Simulation summary

| Crystal | System | Theory | Minimum Mn-Ni internuclear distance [Å] | Minimum Mn-Mn distance [Å] | Minimum Mn-Al internuclear distance [Å] | Normal expansion relative to the clean grain boundary [Å] | Mn dopant magnetic moment [Bohr magnetons] |
|---|---|---|---|---|---|---|---|
| Al-site Mn in the Σ5 (310)/[001] symmetric tilt GB of NiAl with the CsCl structure | solute coverage 3.86 atoms/nm² | DFT-r2SCAN | 2.64 | 2.86 | 2.92 | 0.05 | 3.95 |